| crystal | symmetry | theory | remark | result |
|---|---|---|---|---|
| beta-Ag2CdI4 | I-42m | DFT-PBEsol | - | mean atomic volume 36.1 Å³ per atom |
| RbCdBiF6 | P312 | PET-MAD-S 1.6 (machine-learned potential) | without LO-TO splitting | ω_max(Γ) 419 1/cm |